First-principles data

orthorhombic gadolinium scandate, -1.5% (001) biaxial strain, out-of-plane dimension fixed; SevenNet-0 (machine-learned potential); E_strain: 6.705 meV per atom; mean in-plane normal stress in the tension-positive convention: -5.762 GPa
AlIn3Sc2N6 [Cm, monoclinic], -3.6% (001) biaxial strain, out-of-plane dimension fixed; MACE-MPA-0 (machine-learned potential); E_strain: 46.97 meV per atom; mean in-plane normal stress in the tension-positive convention: -19.95 GPa
tungsten disulfide, ultrathin sheet, in-plane uniaxial ε = +2%, ⊥ shortest lattice translation, other dimensions kept constant; Stillinger-Weber (force field); E_strain: 4.429 meV per atom; uniaxial stress (tension positive): 2.473 N/m
W2Mo2S7Se, sheet, +2% biaxial strain in its plane; PET-OMat-S (machine-learned potential); E_strain: 11.01 meV per atom; mean in-plane 2D stress (positive = tensile): 2.895 N/m